DFT results

crystal  symmetry  case  theory  remark  result  expt.
AlSI  C2/m  -  r2SCAN+D3(BJ)  -  volume 29.9 Å³/atom  -
Zn7Se6Te  Imm2  -  DFT (PBEsol)  -  bulk modulus 62 GPa  -
Sr2SnGaSi  Pm  -  PET-MAD-S 1.6 (machine-learned potential)  -  formation energy -0.57 eV/atom  -
ordered MgSe0.5Te0.5  R-3m  -  r2SCAN meta-GGA  -  lowest optical phonon at the zone centre (negative if imaginary) 78.07 cm⁻¹; mean lattice thermal conductivity at 300 K 2.603 W/(m K); lattice thermal conductivity across the c axis at 300 K 2.495 W/(m K); lattice thermal conductivity along the c axis at 300 K 2.820 W/(m K); mean lattice thermal conductivity at 300 K with a single isotope of each element 2.635 W/(m K)  -
half-Heusler YPtSb  -  under uniaxial strain of -2.25% in the [111] direction, other dimensions fixed  DFT (PBEsol)  -  energy relative to the unstrained cell 7.922 meV/atom; uniaxial stress, positive in tension -4.471 GPa  -
Pt5InGe  P4/mmm  -  PET-MAD-S 1.6 (machine-learned potential)  -  volume 16.4 Å³/atom  -
YLu2F3Br6  C2/m  -  r2SCAN+D3(BJ)  -  hole mass (harmonic mean over directions) 1.752 m_e; highest zone-centre vibration of the computed cell 521.9 cm⁻¹; energy of mixing from YFBr2 and LuFBr2 in the Immm structure 0.094 meV/atom  -
Cs2PbF6  P-3m1  -  HSE06 hybrid DFT  doubtful  hole mass (harmonic mean over directions) 6.337 m_e  -
Pb4STe3  C2/m  -0.75% uniaxial strain along [010]  GFN1-xTB (tight binding)  -  volume 28.0 Å³/atom  -
NaCl-type InP  -  -  r2SCAN meta-GGA  -  bulk modulus 84 GPa  bulk modulus 130 GPa (6-coordinate, high-pressure phase)
Ag2SbGaO4  P-3m1  -  MACE-MPA-0 (machine-learned potential)  -  bulk modulus 101 GPa  -
Cd2Be2S3Se  R3m  -  PET-OMat-S+D3(BJ) (machine-learned potential)  without LO-TO splitting  highest zone-center phonon 623 cm-1  -
ordered In0.5Al0.5P  P-4m2  +3% (100) biaxial strain  DFT (PBEsol)  doubtful  static dielectric constant 12.7  -
BaNdN  P4/nmm  -  DFT (PBEsol)  -  volume 27.8 Å³/atom  -
Zn2HgSbI3  Pm  -  r2SCAN0  -  calculated band gap 2.12 eV  -
K2GaYO4  P2/m  -  MACE-MPA-0 (machine-learned potential)  -  bulk modulus 83 GPa  -